First-principles data

An N atom (bonded to 2 C and Ta; one of 3 alike) of intact adsorbed Ta(NtBu)(NEt2)3 on am-Al<sub>2</sub>O<sub>3</sub> with a surface OH concentration of 7.2 per nm² (coverage 0.45 per nm²) was studied in HSE06 ΔSCF on r2SCAN+rVV10 geometries (remark: not checked against measurements; one small patch, and a learned potential made the glass; the surface is metastable, as it has a lower form; at best metastable, as a reacted form is lower), where its ΔBE(N 1s) relative to N coordinated to 2 C and one Ta in gaseous Ta(NtBu)(NEt2)3 equals -0.65 eV.
Ni<sub>Si</sub> in TiSi (space group No. 62) (rich limits set by the pure elements or spontaneous vacancies, ignoring other compounds) was studied in PBEsol on r2SCAN geometries (remark: not checked against measurements), where its solution energy of Ni under Ti-rich conditions, relative to bulk Ni equals -0.73 eV and its solution energy of Ni under Si-rich conditions, relative to bulk Ni equals 0.98 eV.
Within r2SCAN ΔSCF on r2SCAN+rVV10 geometries, a surface Zr atom (bonded to 6 O, and to N of the adsorbate; 1.3 Å below the adsorbate-free surface's top heavy atom) beside intact adsorbed BuNH2 on ZrO<sub>2</sub>(-111) (monoclinic, hydroxylated, bridging OH at 4.5 nm⁻²) (coverage 0.75 per nm²) (remark: its lab check passed, but had no case like this; its calibration, in a metal, may not carry over; a bond of the surface opens; less sure for a transition metal in a compound) is found to have a Zr 3d5/2 BE (vs. E<sub>vac</sub> of the adsorbate-free surface, one-point calibration to experiment) of 186.30 eV.
A random distribution of Ta on the Mo sublattice of Mo (space group No. 229) (6.0 per 100 lattice sites) was studied in GGA-PBEsol, where its theoretical density equals 10.9 g/cm³ and its ΔV/V<sub>0</sub> vs. the defect-free crystal with equal site count (uncertainty ≥ 0.5 percentage points) equals 0.8 %.